Computed values

## amorphous oxide of In and Ga in the atomic ratio 1:2, Ga atom (bonded to 5 O; 2.97 Å from the defect) at interstitial H (charge +1; as a hydroxyl; nearest metals Ga at 2.4 Å, Ga at 2.4 Å, Ga at 3.0 Å, Ga at 3.1 Å and In at 3.4 Å)
r2SCAN meta-GGA results
remark: not checked against measurements; a learned potential made the glass; without the cell's charged background, about 0.2 eV higher per unit of positive charge; with the core hole its sign may differ
initial-state Ga 1s binding-energy shift (relative to its element's mean in the defect-free film): -0.20 eV
initial-state Ga 1s binding-energy shift (relative to the same atom without the defect): 0.14 eV